Calculated properties

Task: estimate the SevenNet-0 (machine-learned potential) result for a neutral Mn-on-As antisite defect in SrMn2As2 in P-3m1, trigonal (30-atom supercell, referenced to the pure elements) (remark: not the ground state).
Answer: formation energy 3.3 eV

Task: estimate the r2SCAN result for a neutral Hg-site vacancy (site 3 of 3) in Cd2Hg3ZnTe6 in P3m1, trigonal (36-atom supercell, referenced to the pure elements) (remark: doubtful).
Answer: formation energy 1.6 eV

Q: What does r2SCAN give for a neutral native Th interstitial in Th2SbN2 in I4/mmm, tetragonal ((001) biaxial strain ε = -2%, 25-atom cell, relative to the pure elements)?
A: The formation energy is 5.3 eV.

Task: estimate the PBEsol result for a neutral Te-site vacancy in CdTe (cadmium telluride) in P3m1, trigonal (in the cadmium-rich limit, using a cell of 36 atoms).
Answer: formation energy 1.8 eV

Q: What does r2SCAN give for a neutral Mo-site vacancy (site 2 of 2) in W2MoN3 in P3m1, trigonal (48-atom supercell, referenced to the pure elements) (remark: doubtful: it includes the strain energy of another functional's geometry)?
A: The formation energy is 1.3 eV.

Q: What does PET-OMAD-S (machine-learned potential) give for a neutral Al-on-Sb antisite defect (site 1 of 2) in AuAlSb4O12 in P2/m, monoclinic (36-atom supercell, referenced to the pure elements)?
A: The formation energy is -4.0 eV.

Q: What does SevenNet-l3i5+D3(BJ) (machine-learned potential) give for a neutral O-site vacancy (site 2 of 4) in Mg2CdZnO4 in Pmm2, orthorhombic (32-atom supercell, referenced to the pure elements)?
A: The formation energy is 5.2 eV.

Task: estimate the r2SCAN result for a neutral Si-on-Ni antisite defect in MnP-type nickel monosilicide (in the nickel-rich limit, using a cell of 32 atoms) (remark: doubtful: it includes the strain energy of another functional's geometry).
Answer: formation energy 3.8 eV

Task: estimate the MACE-MPA-0 (machine-learned potential) result for a neutral As-on-Al antisite defect in B3 aluminum arsenide (in the arsenic-rich limit, using a cell of 32 atoms).
Answer: formation energy 0.8 eV

Task: estimate the SevenNet-0 (machine-learned potential) result for a neutral Nb-site vacancy in Ta2NbC3 in P-3m1, trigonal (24-atom supercell, referenced to the pure elements).
Answer: formation energy 3.2 eV

Task: estimate the SevenNet-0 (machine-learned potential) result for a neutral Mo-site vacancy in 2H-molybdenum ditelluride (in the tellurium-rich limit, using a cell of 24 atoms) (remark: doubtful: it includes the strain energy of another functional's geometry).
Answer: formation energy 0.8 eV

Q: What does PET-MAD-S 1.6 (machine-learned potential) give for a neutral Ge vacancy (site 1 of 7) in SnGe7 in P3m1 (32-atom cell, Sn-rich)?
A: The formation energy is 2.6 eV.